compound & symmetry & system & method & result & experiment \\
\hline
ZnZrN2 & I41/amd & (100) surface & DFT-r2SCAN & E_surf 1.22 J m-2 & - \\
Pd₂InSe₃(0001) & P3̄m1 & - & DFT-r2SCAN & O adsorption energy (r2SCAN) 2.11 eV; adsorption energy of OH calculated with the r²SCAN functional 0.56 eV; r2SCAN adsorption energy of O relative to that of OH 1.55 eV & - \\
Mg₄Mn₅Te₃O₁₈(012) & P1̄ & - & r²SCAN+U & E_surf 1.14 J m-2 & - \\
Ag₂CO₃ & P31c & - & DFT-HSE06 & calculated E_g^dir 2.32 eV; calculated SOC-corrected band gap 2.31 eV; ρ 5.55 g/cm^3; energy relative to competing phases 15 meV atom⁻¹ & Ag2CO3 (P21/m): density = 6.077 g/cm³ (given as specific gravity); Ag2CO3 (monoclinic, P21/m): band gap = 2.5 eV \\
ordered Ni₃Sn₀.₅Si₀.₅(112) & P4/mmm & - & DFT-r2SCAN & E_surf 1.76 J m-2 & - \\
Ba₂B₂O₅(001) & P2₁/c & - & DFT-r2SCAN & cation-site H₂O adsorption energy -0.87 eV; cation-site NH₃ adsorption energy -0.59 eV; H₂O adsorption energy minus NH₃ adsorption energy on a metal/metalloid cation -0.28 eV & - \\
La3Rh4P4 & Immm & (103) surface & DFT-r2SCAN & E_surf 1.15 J m-2 & - \\
La₄Sb₂O & I4/mmm & - & r²SCAN+rVV10 & incompressibility 70 GPa & - \\
La₃Co₄Si₄ & I4̄3m & - & DFT-r2SCAN & volume 17.8 A^3/atom & - \\
MnCo₅Ga₄ & P4/mmm & - & DFT-r2SCAN & ρ 8.93 g/cm^3; energy relative to competing phases 13 meV atom⁻¹; cohesive energy per atom 4.00 eV per atom; density of states at the Fermi level 0.35 per eV per atom & - \\
CuHg₂InS₄(114) & I4̄ & - & r²SCAN+rVV10 & E_surf 0.58 J m-2 & - \\
Cs₂Mg₂Te₃ & C2/m & - & r²SCAN+rVV10 & volume 40.0 A^3/atom & - \\